Simulation summary

compound	case	theory	remark	change in the electron barrier on polarization switching (pointing away from the electrode minus toward it) [eV]	effective screening length [Å]
a shorted capacitor of polar (Pca21) Hf0.5Zr0.5O2 (001) between Si-ended CoSi2(001) electrodes	8 cation planes thick, ordered alloy, fluorite-type CoSi2 strained to fit the film, abrupt single-domain model, polarization counted from cubic fluorite, with 1/2 N added for each outermost cation at its top interface, at the top electrode	r2SCAN+rVV10	this method missed its lab check; the electrode is strained by up to 5.1%; includes any change in the interface's bonding	0.21	0.017